Calculated properties

the reaction Al(CH3)3F* → Al(CH3)3* + F* on Pt(111) was studied in optB88-vdW//rev-vdW-DF2 (remark: this method puts whole depositions too far uphill; a bond is so stretched that an adsorbate may be little more than its pieces), where its reaction energy E_rxn, non-interacting separate adsorbates equals 1.67 eV.

anatase TiO2 co-doped with 1 Ga and 1 V on Ti sites per 16 formula units (lowest arrangement found, stress-free, space group P1, the ideal anatase cell's axes a ≤ b, single domain at 0 K and fixed strain) was studied in LDA (remark: the same calculation in r2SCAN+rVV10 missed its lab check; the cell is polar, so this may be a frozen ferroelectric's response), where its orientationally averaged static dielectric constant equals 43.8, its zero-frequency relative permittivity along a equals 55.5, its static dielectric tensor component ε_bb equals 44.7 and its static permittivity ε_c equals 31.2.

Within LAK with a full core hole on r2SCAN geometries, an O atom (neighbours Zn at 1.93 Å (which has 3 O), Zn at 2.01 Å (4 O), In at 2.18 Å (6 O), In at 2.20 Å (5 O); 2.59 Å from the defect) at an O vacancy (charge +2; the missing O was bonded to 3 In and 1 Zn; nearest metals In at 2.2 Å, Zn at 2.2 Å, In at 2.5 Å, In at 2.5 Å and Zn at 3.2 Å) in amorphous In-Zn oxide (In:Zn = 1:2) (1 eV broadening, energy scale calibrated to ZnO's measured peak) (remark: such values missed their lab check; a learned potential made the glass; includes a lasting rearrangement of the glass) is found to have an O K-edge absorption onset at a cross section of 0.25 Mb of 531.59 eV, a centroid energy of the O K-edge absorption spectrum between 528 and 548 eV of 538.34 eV, a position of the 1st of 2 absorption peaks at the O K edge of 533.9 eV and an O K-edge absorption peak energy (2nd of 2 peaks) of 537.2 eV.

Within TASK, O interstitial near the o-Hf0.5Zr0.5O2(100)/a-SiO2 interface (3.0 Å into the orthorhombic Hf0.5Zr0.5O2 from interface 2, bonded to 1 Hf + 2 Zr at charge +1, bonded to 1 Hf + 2 Zr at charge -2) (remark: one site in one model; includes a wider rearrangement of the stack; the defect moves or rebonds away from this site; its depth differs with its charge; the same calculation in HSE06 missed its lab check) is found to have an effective correlation energy U_eff at charge state 0 of 0.93 eV.

Within r2SCAN, a Ga atom (neighbours O at 1.86, 1.87, 1.97 and 2.01 Å; H at 1.69 Å; nearest metal In at 3.19 Å; 1.69 Å from the defect) at an O vacancy holding one H (charge +1; as H on metal; the missing O was bonded to 3 In and 1 Ga; nearest metals Ga at 1.8 Å, In at 2.2 Å, In at 2.3 Å, In at 2.8 Å and Ga at 3.4 Å) in amorphous In-Ga oxide (In:Ga = 3:1) (remark: such values missed their lab check; a learned potential made the glass) is found to have a ⁷¹Ga C_Q of -17.9 MHz and an electric-field-gradient (EFG) asymmetry η of 0.88.

Cd1 Te1 (F-43m, No. 216) (in uniaxial strain normal to (110), lateral lattice held) was studied in r2SCAN, where its smallest Christoffel matrix eigenvalue ρv² over all directions at 12% tensile strain equals 7.9 GPa and its smallest Christoffel matrix eigenvalue ρv² over all directions at 15% tensile strain equals 7.0 GPa.

Within HSE06 ΔSCF, a Ge atom (bonded to 1 H at 1.66 Å and 4 Ge at 2.43 to 2.78 Å; bonded to the added H; 6.8 Å into the Ge from the interface) at interstitial H (charge -1; 7.8 Å into the Ge from the interface) in a stack of GeO2 film on the Ge(001) substrate (remark: atoms' shifts narrowly missed their lab check; one small model of the interface) is found to have a Ge 2p core-level binding-energy shift ΔE_B from the average peak position inside the pristine germanium of -0.49 eV.

Within PBEsol ΔSCF on r2SCAN+rVV10 geometries, a Mo atom (bonded to 2 O and 2 Cl, and to 2 C of the surface) of intact adsorbed MoO2Cl2 on clean diamond(100)-(2×1) surface with symmetric dimers (coverage 0.99 per nm²) (remark: not checked against measurements; partly dissociated, with a bond stretched by over 18%; less sure, as electrons probably drifted into a level that the hole pulls down; less sure for a transition metal in a compound) is found to have a chemical shift of the molybdenum 3d5/2 binding energy relative to Mo with 2 O and 2 Cl neighbours in MoO2Cl2 vapour of -3.12 eV.